1. orthorhombic ordered TaW0.5Mo0.5P2 [Amm2]: GGA-PBEsol formation energy -0.83 eV/atom
2. 4H-zinc monosulfide [P6_3mc], -2.4% uniaxial strain parallel to [11-20]: B1WC calculated smallest direct gap 3.177 eV; vs observed: unstrained ZnS (4H, P63mc): band gap 3.85 eV
3. VCr3B2 [Fmm2], +0.8% uniaxial strain along [001]: PET-OMat-S (machine-learned potential) volume 9.7 Å³/atom
4. Mn3FeNi2 [P4/mmm], +1.5% biaxial strain in the (110) plane: SevenNet-l3i5 (machine-learned potential) lowest optical phonon at the zone centre (negative if imaginary) 125.2 cm⁻¹
5. monoclinic VB2F8 [C2/m]: r²SCAN (remark: doubtful: it includes the strain energy of another functional's geometry) formation energy -3.01 eV/atom
6. orthorhombic Hf3NbC4 [Pmmm]: GGA-PBEsol bulk modulus 273 GPa
7. orthorhombic SeO2 (selenious anhydride) [Fdd2]: DD-r2SCANH+SOC calculated smallest direct gap 5.394 eV
8. monoclinic ZrTaIr2 [Pm]: WC density of states within about 0.2 eV of the Fermi level 0.609 states/eV per atom, mean Fermi velocity 3.889 10⁵ m/s